Simulation summary

compound & space group & system & method & remark & result & experiment \\
\hline
Li2O & Pn-3m & - & LDA & - & density 1.470 g/cm³; mean distance to the nearest neighbour 1.763 Å; lattice constant a 4.072 Å; mean distance from the Li site to its 2 nearest neighbours 1.763 Å & Li2O (Fm-3m): density 2010 kg/m³ (298 K, theoretical density) \\
CoAgAl & P3m1 & - & PBE & - & density 7.386 g/cm³; mean distance to the nearest neighbour 2.548 Å; lattice constant a 2.806 Å; lattice constant c 6.391 Å; mean distance from the Ag site to its 12 nearest neighbours 2.804 Å & - \\
BaSr$_2$O$_3$ & P-3m1 & P-3m1 ordered phase, 17% dissimilar pairs & PBEsol & - & density 5.509 g/cm³; mean distance to the nearest neighbour 2.618 Å; lattice constant a 3.707 Å; lattice constant c 18.27 Å & - \\
K2OsI5Br & I4mm & - & PBE & - & density 4.568 g/cm³; mean distance to the nearest neighbour 2.939 Å; lattice constant a 8.121 Å; lattice constant c 10.83 Å; mean distance from the I site to its first shell of neighbours 2.712 Å & - \\
MoMnAl & I4mm & - & PBEsol & - & density 7.436 g/cm³; mean distance to the nearest neighbour 2.505 Å; lattice constant a 2.948 Å; lattice constant c 9.142 Å; mean distance from the Mn site to its 14 nearest neighbours 2.733 Å & - \\
vanadium(II) selenide & Fm-3m & - & PBEsol & not the ground state & density 6.125 g/cm³; mean distance to the nearest neighbour 2.602 Å; lattice constant a 5.203 Å; mean distance from the Se site to its 6 nearest neighbours 2.602 Å & - \\
HfZr3O8 & C222 & - & r2SCAN & - & density 5.637 g/cm³; mean distance to the nearest neighbour 2.065 Å; lattice constant a 5.665 Å; lattice constant b 10.65 Å; lattice constant c 5.665 Å; mean distance from the Zr site to its 6 nearest neighbours 2.100 Å & - \\
Ca$_2$HfO$_4$ & Pbam & - & r2SCAN & - & density 5.838 g/cm³; mean distance to the nearest neighbour 2.159 Å; lattice constant a 5.719 Å; lattice constant b 9.847 Å; lattice constant c 3.260 Å; mean distance from the Hf site to its 6 nearest neighbours 2.101 Å & - \\
CdCu$_3$S$_2$Se$_2$ & P3m1 & - & PBE & - & density 5.117 g/cm³; mean distance to the nearest neighbour 2.342 Å; lattice constant a 3.883 Å; lattice constant c 13.05 Å; mean distance from the Cu site to its 4 nearest neighbours 2.361 Å & - \\
spinel MgRh$_2$O$_4$ & - & - & PBE & - & density 6.096 g/cm³; mean distance to the nearest neighbour 2.036 Å; lattice constant a 8.622 Å; mean distance from the Mg site to its 4 nearest neighbours 2.022 Å & a = 8.51 Å (spinel) \\
Ti$_2$Nb$_2$MoC$_5$ & R-3m & - & PBE & - & density 6.809 g/cm³; mean distance to the nearest neighbour 2.195 Å; lattice constant a 3.118 Å; lattice constant c 38.02 Å; mean distance from the Ti site to its 6 nearest neighbours 2.190 Å & - \\
ordered PbSe$_{0.5}$Te$_{0.5}$ & R-3m & - & PBEsol & - & density 8.413 g/cm³; mean distance to the nearest neighbour 3.096 Å; lattice constant a 4.426 Å; lattice constant c 21.68 Å; mean distance from the Pb site to its 6 nearest neighbours 3.131 Å & - \\
PtTeSe & P3m1 & - & rev-vdW-DF2 & - & density 9.840 g/cm³; mean distance to the nearest neighbour 2.625 Å; lattice constant a 3.942 Å; lattice constant c 5.037 Å; mean distance from the Pt site to its 6 nearest neighbours 2.636 Å & - \\
WReS$_2$Se$_2$ & P-6m2 & - & PBE+D3(BJ) & - & density 8.761 g/cm³; mean distance to the nearest neighbour 2.460 Å; lattice constant a 3.262 Å; lattice constant c 12.18 Å; mean distance from the W site to its 6 nearest neighbours 2.531 Å & - \\
Ga$_2$AlBN$_4$ & Pm & - & r2SCAN & - & density 5.011 g/cm³; mean distance to the nearest neighbour 1.747 Å; lattice constant a 4.270 Å; lattice constant b 3.001 Å; lattice constant c 6.033 Å; β of the conventional cell 90.08 ° & - \\
platinum monogermanide & Pm-3m & - & PBE & - & density 13.68 g/cm³; mean distance to the nearest neighbour 2.764 Å; lattice constant a 3.191 Å; mean distance from the Pt site to its 8 nearest neighbours 2.764 Å & - \\
CsHf$_2$P$_2$ & I4/mmm & - & PBE & - & density 6.088 g/cm³; mean distance to the nearest neighbour 2.867 Å; lattice constant a 4.447 Å; lattice constant c 15.22 Å; mean distance from the Hf site to its 4 nearest neighbours 2.580 Å & - \\
ZrRuGe2Si2 & C2 & - & PBEsol & - & density 7.226 g/cm³; mean distance to the nearest neighbour 2.630 Å; lattice constant a 4.821 Å; lattice constant b 8.371 Å; lattice constant c 5.082 Å; β of the conventional cell 118.1 ° & - \\
TaSi$_2$C$_3$ & I-4m2 & - & r2SCAN & - & density 6.483 g/cm³; mean distance to the nearest neighbour 1.936 Å; lattice constant a 3.176 Å; lattice constant c 13.87 Å; mean distance from the Ta site to its 4 nearest neighbours 2.074 Å & - \\
MgCo4S6 & R-3 & - & PBEsol & - & density 5.083 g/cm³; mean distance to the nearest neighbour 2.260 Å; lattice constant a 5.699 Å; lattice constant c 15.76 Å; mean distance from the Co site to its 6 nearest neighbours 2.288 Å & - \\
PbNbO3 & Pm-3m & -1.2% biaxial strain in the (001) plane & PBEsol & - & density 8.907 g/cm³; mean distance to the nearest neighbour 2.169 Å; shortest distance from O to its first shell of neighbours 1.995 Å; longest distance from O to its first shell of neighbours 2.038 Å; strain normal to the (001) plane 0.908 % & - \\
TaSiC2 & R3m & - & PBEsol & - & density 7.950 g/cm³; mean distance to the nearest neighbour 1.956 Å; lattice constant a 3.190 Å; lattice constant c 16.57 Å; mean distance from the Ta site to its 4 nearest neighbours 2.072 Å & - \\
low cristobalite (silicon(IV) oxide) & - & - & PBEsol & - & density 2.257 g/cm³; mean distance to the nearest neighbour 1.616 Å; lattice constant a 5.024 Å; lattice constant c 7.004 Å; shortest distance from Si to another atom 1.616 Å & density 2.26 g/cm³ (cristobalite, X-ray density, phase in fly ash sintered at 1200 C, X-ray diffraction), a = 4.971, c = 6.918 Å (tetragonal) \\
SiC & P-6m2 & - & PBEsol & - & density 3.719 g/cm³; mean distance to the nearest neighbour 2.081 Å; lattice constant a 2.839 Å; lattice constant c 2.565 Å; shortest distance from Si to another atom 2.081 Å & SiC (4-layer polytype, P63mc): density 3.19 g/cm³ (ceramic, sintered, mixed 4H/6H, powder with 0.22 wt% O) \\
ordered Hf$_{0.25}$Zr$_{0.75}$S$_2$ & Cmmm & - & PBEsol & - & density 5.044 g/cm³; mean distance to the nearest neighbour 2.618 Å; lattice constant a 8.072 Å; lattice constant b 12.46 Å; lattice constant c 4.641 Å; mean distance from the S site to its 4 nearest neighbours 2.677 Å & - \\
MoWS$_2$Se$_2$ & P3m1 & - & PBE+D3(BJ) & - & density 7.497 g/cm³; mean distance to the nearest neighbour 2.448 Å; lattice constant a 3.213 Å; lattice constant c 12.44 Å; mean distance from the W site to its 6 nearest neighbours 2.471 Å & - \\
ordered Na$_{0.5}$Li$_{0.5}$Br & P4/mmm & - & PBEsol & - & density 3.391 g/cm³; mean distance to the nearest neighbour 2.852 Å; lattice constant a 4.036 Å; lattice constant c 5.705 Å; mean distance from the Br site to its 6 nearest neighbours 2.853 Å & - \\
CuPt-ordered In$_{0.5}$Ga$_{0.5}$P & - & - & PBEsol & - & density 4.505 g/cm³; mean distance to the nearest neighbour 2.402 Å; lattice constant a 3.999 Å; lattice constant c 19.68 Å; mean distance from the P site to its 4 nearest neighbours 2.454 Å & - \\
RbZn$_2$AsSe & I-4m2 & - & r2SCAN & - & density 4.321 g/cm³; mean distance to the nearest neighbour 2.574 Å; lattice constant a 4.527 Å; lattice constant c 13.88 Å; mean distance from the Zn site to its 3 nearest neighbours 2.468 Å & - \\
MgCdZn$_2$O$_4$ & P4mm & - & rev-vdW-DF2 & - & density 5.906 g/cm³; mean distance to the nearest neighbour 2.063 Å; lattice constant a 3.925 Å; lattice constant c 6.050 Å; mean distance from the Zn site to its 4 nearest neighbours 1.969 Å & - \\
Ba$_2$HfTiO$_6$ & P4/mmm & - & LDA & doubtful: the cells may differ in a second way, such as a distortion that only some of them made, so their differences needn't come from the stated change & density 7.524 g/cm³; mean distance to the nearest neighbour 2.159 Å & - \\
Pb$_3$GeO$_4$ & Cm & - & rVV10 & - & density 8.533 g/cm³; mean distance to the nearest neighbour 2.148 Å; lattice constant a 5.155 Å; lattice constant b 4.984 Å; lattice constant c 11.49 Å; β of the conventional cell 91.01 ° & - \\